Simulation summary

Task: estimate the RPA@r2SCAN result for LiNi4Sc (space group F-43m) (remark: doubtful: it includes the strain energy of another functional's geometry).
Answer: formation enthalpy -0.29 eV/atom